6-atom Pt cluster on bare distorted cubic TaN(100), putative global minimum, unreacted with the surface by r2SCAN+rVV10 (remark: this method missed its lab check; rests on an intact structure that is metastable against reacting with the surface; the slab's magnetism may be an artefact; a soft, vacancy-free slab, unlike the real crystal) -> energy required to break up into separate 4- and 2-atom clusters on the surface 2.01 eV
a 6-atom In cluster on α-cristobalite SiO2(101) with 4.9 single silanols per nm², lowest form found, unreacted with the surface by HSE06+D3(BJ)//r2SCAN+rVV10 (remark: the same calculation in r2SCAN+rVV10 missed its lab check; a larger cell may hold a lower, longer shape) -> energy required to break up into separate 4- and 2-atom clusters on the surface 1.84 eV
6-atom Pd cluster adsorbed on Si(111) whose top Si atoms each carry one CH₃, putative global minimum, unreacted with the surface by HSE06+D3(BJ)//r2SCAN+rVV10 (remark: the same calculation in r2SCAN+rVV10 missed its lab check; may include a change of the surface itself; an atom lies within the surface; a much lower form may have been missed; rests on an intact structure that is metastable against reacting with the surface) -> energy required to break up into separate 4- and 2-atom clusters on the surface 2.13 eV
a 6-atom Mo cluster on bare β-Mo2N(001), lowest form found, unreacted with the surface by DFT-PBEsol (remark: the same calculation in r2SCAN+rVV10 missed its lab check; rests on an intact structure that is metastable against reacting with the surface) -> energy required to break up into separate 4- and 2-atom clusters on the surface 1.61 eV, energy required to break up into separate 3- and 3-atom clusters on the surface 2.12 eV
6-atom Cu cluster on bare bixbyite In2O3(111), putative global minimum, unreacted with the surface by r2SCAN+rVV10 (remark: this method missed its lab check; rests on an intact structure that is metastable against reacting with the surface) -> energy required to break up into separate 4- and 2-atom clusters on the surface 0.97 eV
6-atom Bi cluster on the W(110) surface, putative global minimum, unreacted with the surface by DFT-PBEsol (remark: the same calculation in r2SCAN+rVV10 missed its lab check; a larger cell may hold a lower, longer shape) -> energy required to break up into separate 4- and 2-atom clusters on the surface 0.39 eV
cluster of 6 Mn atoms on a WS₂ monolayer, putative global minimum, unreacted with the surface by r2SCAN+rVV10 (remark: this method missed its lab check; rests on an intact structure that is metastable against reacting with the surface) -> energy required to break up into separate 4- and 2-atom clusters on the surface 2.23 eV
Ni6 cluster adsorbed on clean NiAl(110), putative global minimum, unreacted with the surface by r2SCAN+rVV10 (remark: this method missed its lab check; a larger cell may hold a lower, longer shape) -> energy required to break up into separate 4- and 2-atom clusters on the surface 1.00 eV
6-atom Ru nanocluster on a single-layer 1T-HfS₂ nanosheet, putative global minimum, unreacted with the surface by HSE06+D3(BJ)//r2SCAN+rVV10 (remark: the same calculation in r2SCAN+rVV10 missed its lab check; a much lower form may have been missed; a larger cell may hold a lower, longer shape; rests on an intact structure that is metastable against reacting with the surface; the flat form isn't level) -> energy required to break up into separate 4- and 2-atom clusters on the surface 0.02 eV
Ni 6-atom cluster supported on TiN(111) with a complete O layer occupying the next layer of N sites, putative global minimum, unreacted with the surface by RPBE (remark: the same calculation in r2SCAN+rVV10 missed its lab check; rests on an intact structure that is metastable against reacting with the surface; an idealized termination) -> energy required to break up into separate 4- and 2-atom clusters on the surface 1.52 eV
a 6-atom Mn cluster on monolayer MoS2, lowest form found, unreacted with the surface by rev-vdW-DF2 (remark: the same calculation in r2SCAN+rVV10 missed its lab check; rests on an intact structure that is metastable against reacting with the surface) -> energy required to break up into separate 4- and 2-atom clusters on the surface 1.32 eV, energy required to break up into separate 3- and 3-atom clusters on the surface 1.56 eV
a 6-atom Ir cluster on Ir(111), lowest form found, unreacted with the surface by r2SCAN+rVV10 (remark: this method missed its lab check; a larger cell may hold a lower, longer shape) -> energy required to break up into separate 4- and 2-atom clusters on the surface 2.54 eV
cluster of 6 Ir atoms on a WSe₂ monolayer, putative global minimum, unreacted with the surface by HSE06+D3(BJ)//r2SCAN+rVV10 (remark: the same calculation in r2SCAN+rVV10 missed its lab check; rests on an intact structure that is metastable against reacting with the surface) -> energy required to break up into separate 4- and 2-atom clusters on the surface 4.05 eV